Simulation summary

| crystal | symmetry | case | functional | result |
|---|---|---|---|---|
| B2 LiMg | - | (110) slab | r2SCAN+rVV10 | work function 3.71 eV |
| tetragonal AcPt2Si2 | No. 129 | (201) slab | r2SCAN | surface energy 1.14 J/m2 |
| zircon-type yttrium vanadate | - | - | r2SCAN+rVV10 | magnetic moment 0.00 μB/atom |
| tetragonal LiLuO2 | No. 141 | - | r2SCAN | density 7.50 g/cm³; energy above competing phases 7 meV/atom; cohesive energy 6.07 eV/atom |